Calculated properties

DD-PBE0 on HSE06 geometries predicts that a vacancy–Si defect pair (V(N)–Si(B)) in BN (#216) (charge -1, spin 1/2, about C1 symmetry, nucleus: B with 3 N at 1.54 to 1.56 Å and 1 Si at 2.14 Å, with the most spin) has a ¹¹B Fermi contact term A_iso of 186 MHz, an A_dip(¹¹B) (A∥ = A_iso + 2A_dip) of 28.6 MHz, a C_Q(¹¹B) of 0.44 MHz and an atomic spin population (Voronoi partitioning) of 0.376 electrons.